Simulation summary

crystal  space group  method  formation energy per atom [eV per atom]
Pd2 Sr1 Zn4  P42/mnm, #136  r2SCAN meta-GGA  -0.50
Cd2 Ge1 S4  I-42m, #121  HSE06 hybrid DFT  -0.62
HfZr3N2  P-3m1  DFT (PBEsol)  -1.32
Ag16 O32 Si7 W1 Zn8  P1, #1  r2SCANh  -1.57